DFT results

When a neutral P vacancy (next to 4 Ga) in In2Ga3P3Sb2 in Cm (30-atom cell, from the pure elements) is calculated with MACE-MPA-0 (machine-learned potential), the defect formation energy is 1.62 eV.
When fluorine at the oxygen position (site 4 of 6) in AlNbO4 in P2 (site fraction 1/24) is calculated with HSE06, the energy of substitution is 0.65 eV.
When a neutral vacant tellurium site in Zr6IrTe2 in P31m (27-atom cell, chemical potentials of the pure elements) is calculated with OFR2 (remark: doubtful: it includes the strain energy of another functional's geometry), the defect formation energy is 4.36 eV.
When a neutral F interstitial in CsRbTeF6 in P3 (27-atom cell) is calculated with DD-RSH-CAM, the computed gap between the highest occupied and lowest unoccupied levels is 4.603 eV, the total spin moment m_s of the cell is 1 Bohr magnetons and the highest spin moment of any atom is 0.282 Bohr magnetons.